Simulation summary

RPBE//rev-vdW-DF2 gives the H-transfer step from adsorbed CH2CHCC to the Mo(321) surface, CH2CHCC* → CHCHCC* + H* a barrier height from the adsorbed reactant to the transition state of 0.63 eV. r2SCAN+rVV10//rev-vdW-DF2 gives the reaction RuO(PhEt)* → RuO* + PhEt* on Ru(0001) (PhEt: ethylbenzene) (remark: the same calculation in rev-vdW-DF2 missed its lab check; DFT didn't follow the whole path; an earlier saddle may be higher) a barrier height from the adsorbed reactant to the transition state of 0.71 eV. optB88-vdW//rev-vdW-DF2 gives the reaction MeCpH* → (MeCp)* + H* on Ir(211) (MeCpH: 1-methylcyclopentadiene) (remark: the same calculation in rev-vdW-DF2 missed its lab check) a barrier height from the adsorbed reactant to the transition state of 0.81 eV and an apparent activation energy relative to the gas-phase reactant of -2.48 eV. rev-vdW-DF2 gives the H-transfer step from adsorbed SiHCl3 to the Rh(211) surface, SiHCl3* → SiCl3* + H* (remark: this method missed its lab check; it probably has a faster way to split; further bonds break past the saddle) a barrier height from the adsorbed reactant to the transition state of 0.08 eV and an apparent activation energy relative to the gas-phase reactant of -0.85 eV. rev-vdW-DF2 predicts that I atom transfer from adsorbed Al(CH3)ClI to the Al-terminated Al3Ti(110) surface, leaving Al(CH3)Cl* (remark: this method missed its lab check; the top lies below the separated reactants or products) has a barrier height from the adsorbed reactant to the transition state of 0.02 eV and an apparent activation energy relative to the gas-phase reactant of -1.87 eV.